At the hybrid DFT (HSE06) level, hexagonal VS (P6₃/mmc) shows a free path beyond which half of the heat is carried at 300 K by the Boltzmann equation in HSE06 of 61.8 nm, a share of the heat-carrying phonons' scattering that is by four-phonon collisions at 300 K by the Boltzmann equation in HSE06 of 6.3 % and a rise in the lattice thermal conductivity in HSE06 at 300 K with one isotope of each element of 0.5 %.

According to hybrid DFT (HSE06), monoclinic NdCrOS₂ (C2/m) has a free path beyond which half of the heat is carried at 300 K by the Boltzmann equation in HSE06 of 44.6 nm, a share of the heat-carrying phonons' scattering that is by four-phonon collisions at 300 K by the Boltzmann equation in HSE06 of 4.3 % and a rise in the lattice thermal conductivity in HSE06 at 300 K with one isotope of each element of 2.2 %.

At the hybrid DFT (HSE06) level, monoclinic KCaWReO₈ (P2/c) shows a free path beyond which half of the heat is carried at 300 K by the Boltzmann equation in HSE06 of 2.5 nm and a share of the heat-carrying phonons' scattering that is by four-phonon collisions at 300 K by the Boltzmann equation in HSE06 of 22.4 %.

At the hybrid DFT (HSE06) level, BaGe4O9 (P321) shows a free path beyond which half of the heat is carried at 300 K by the Boltzmann equation in HSE06 of 14.8 nm and a share of the heat-carrying phonons' scattering that is by four-phonon collisions at 300 K by the Boltzmann equation in HSE06 of 10.1 %.

According to hybrid DFT (HSE06), monoclinic Sr₃IrO₆ (P2₁/c) has a free path beyond which half of the heat is carried at 300 K by the Boltzmann equation in HSE06 of 17.3 nm, a share of the heat-carrying phonons' scattering that is by four-phonon collisions at 300 K by the Boltzmann equation in HSE06 of 15.4 % and a share of the lattice thermal conductivity in HSE06 at 300 K that is left in grains of 50 nm of 74 %.

According to hybrid DFT (HSE06), triclinic GaCrVO₄Cl (P1̄) has a free path beyond which half of the heat is carried at 300 K by the Boltzmann equation in HSE06 of 51.3 nm and a share of the heat-carrying phonons' scattering that is by four-phonon collisions at 300 K by the Boltzmann equation in HSE06 of 4.2 %.

According to hybrid DFT (HSE06), chalcopyrite CuFeS₂ has a free path beyond which half of the heat is carried at 300 K by the Boltzmann equation in HSE06 of 221.5 nm and a share of the heat-carrying phonons' scattering that is by four-phonon collisions at 300 K by the Boltzmann equation in HSE06 of 22.0 %.

At the hybrid DFT (HSE06) level, tetragonal BeZnGe₂As₄ (I4̄2m) shows a free path beyond which half of the heat is carried at 300 K by the Boltzmann equation in HSE06 of 279.1 nm and a share of the heat-carrying phonons' scattering that is by four-phonon collisions at 300 K by the Boltzmann equation in HSE06 of 7.3 %.